With HSE06, we obtain for cadmium at the scandium position in wolframite-type scandium tantalate [P2/c] (1 in every 4 substituted) (remark: doubtful: the run may have ended in a false, metastable or unconverged electronic or spin state) a theoretical max. energy gap near E_F of 4.699 eV and a theoretical gap between the highest occupied and lowest unoccupied levels of 0.000 eV.

With PBEsol, we obtain for a (101) slab of tetragonal vanadium molybdenum silicide VMo4Si3 [I4/mcm] (slab thickness = 6.4 Å) a surface energy σ of 2.70 J m⁻².

With TASK, we obtain for monoclinic Pb4Cd3SeTe6 [C2/m] a theoretical max. energy gap near E_F of 0.700 eV and a theoretical gap between the highest occupied and lowest unoccupied levels of 0.700 eV.

Calculations on MgPb2SnSe4 [Cmmm] with r²SCAN yield a volume of 27.0 Å³ per atom.

Calculations on a neutral vacancy on the antimony sublattice in tetragonal magnesium nickel antimonide MgNi9Sb2 [P4/mmm] (supercell size: 48 atoms) with PBEsol yield a mean outward relaxation of the nearest neighbours around the defect of -0.084 Å and a greatest distance moved by any host atom of 0.114 Å.

Calculations on a neutral vacancy on the nickel sublattice (site 2 of 2) in tetragonal Ti8PdNi3 intermetallic [P4/mmm] (supercell size: 48 atoms) with PBEsol yield a mean outward relaxation of the nearest neighbours around the defect of -0.069 Å and a greatest distance moved by any host atom of 0.091 Å.

With r²SCAN, we obtain for arsenic at the oxygen position (3-fold site) in sodalite-type tetracalcium trialuminate (1 in every 26 substituted) a net μ_spin per cell of 1 μB and a maximum site-projected spin moment of 0.409 μB.

Calculations on trigonal rubidium cadmium iridium chloride RbCdIrCl6 [P312] with r²SCAN+rVV10 yield an E_f of -1.33 eV per atom.